Task: estimate the transition-state theory on rev-vdW-DF2//r²SCAN+rVV10 result for GeCl4 adsorbed on dried amorphous SiO2, with strained, exposed Si and 1.4 free OH per nm² (1.45 nm² cell) (remark: not checked against measurements; one patch of a glass that a learned potential made; the slab has a lower form).
Answer: Arrhenius desorption activation energy of the intact molecule at 250 °C 0.37 eV, log10 of the molecular desorption rate constant in s⁻¹ at 150 °C 11.5, log10 of the molecular desorption rate constant in s⁻¹ at 250 °C 12.4 and log10 of the molecular desorption rate constant in s⁻¹ at 350 °C 12.9